Crystal; Case; Functional; Remark; Stable charge state at the VBM of Al₀.₂₅Ga₀.₇₅N [e]; Most stable defect charge when the Fermi energy is at the bottom of the Al₀.₂₅Ga₀.₇₅N conduction band [e]
interstitial H near SiO₂-covered polar faces of Al₀.₂₅Ga₀.₇₅N; 0.0 Å into the amorphous SiO2 from interface 2, the N face, (000-1), of Al0.25Ga0.75N against SiO2, bonded to 1 O at charge +1, bonded to 1 N at charge -1; TASK; "one site in one model; shallow levels aren't counted; the H stays a proton, with its electrons on the stack's own atoms; its depth differs with its charge"; 1; -1
an N dangling bond (backed by two Si) with added F near the interface of Si3N4 on the polar faces of Al0.25Ga0.75N; 4.6 Å into the amorphous Si3N4 from interface 2, the N face, (000-1), of Al0.25Ga0.75N against Si3N4; HISS; "one site in one model; shallow levels aren't counted; a lower structure may be missing; the passivant doesn't stay bonded at the defect; the defect moves or rebonds away from this site; a nearby site is lower; a lower state of another sort isn't counted; the carrier is trapped on other atoms nearby"; 1; -2